Simulation summary

We ran optB88-vdW on wurtzite cadmium telluride (+1% uniaxial strain along [0001]) and found that its frequency of the lowest Γ-point optical mode (negative values denote imaginary frequencies) is 29.14 1/cm.
When Rb2PdAsP (P21/m) (-2.4% biaxial strain in the (001) plane) is calculated with DFT-r2SCAN, the largest P–ligand distance in the first coordination shell is 2.404 Å and the ε_zz (z normal to the (001) plane) is 2.816 %.
When HfSn2GeO8 (Pmmm) is calculated with AM05, the calculated E_g^dir is 1.274 eV.
When Zr3Pd (Pm-3n) is calculated with DFT-HSE06, the near-Fermi-level density of states (DOS, window half-width ≈ 0.2 eV) is 0.882 states/eV per atom.
When half-Heusler ScRhTe (+2.25% biaxial strain in the (001) plane, other dimensions held) is calculated with DFT (LDA) (remark: doubtful: the gap is so narrow that the bands may be crossed or inverted), the calculated E_g^dir is 0.099 eV.
When LaTeSe2O (P4/nmm) is calculated with LDA (VWN), the calculated band gap E_g is 0.00 eV.
When Ga2LuAlS6 (R3) is calculated with DFT-PBEsol, the E_f is -1.04 eV/atom.
When laitakarite (Bi4Se3) (+2% biaxial strain in the (0001) plane) is calculated with r2SCAN+D3(BJ), the length of lattice vector a is 4.354 Å, the cell parameter along the c axis is 39.69 Å, the density is 8.203 g/cc, the mean nearest-neighbor separation is 2.963 Å, the smallest first-neighbour distance of selenium is 2.903 Å and the largest Se–ligand distance in the first coordination shell is 3.099 Å. Measurements on unstrained Bi4Se3 (hexagonal axes, R-3m) find a = 4.27, c = 40 Å (single crystal, X-ray diffraction).
When YScAl2N4 (P2/m) is calculated with GW (G0W0 from r2SCAN), the calculated E_g^dir is 1.643 eV.
When WReTeSe3 (Pmn21) is calculated with rVV10, the near-Fermi-level density of states (DOS, window half-width ≈ 0.4 eV) is 0.415 states/eV per atom, the Hill-averaged shear modulus G_H is 25.59 GPa, the Hill-averaged Young's modulus is 64.22 GPa, the max. Γ phonon freq. (computed cell) is 252.6 1/cm and the isotropic Poisson ratio (VRH) is 0.255.
When L11 PtPd is calculated with SOGGA, the product of resistivity and electron mean free path in the ab plane is 3.981 10⁻¹⁶ Ω m² and the c-axis resistivity scaling figure of merit (ρ_0λ) is 4.266 10⁻¹⁶ Ω m².
We ran DFT-PBEsol on lithium metaborate (Cc) and found that its static dielectric constant is 5.1.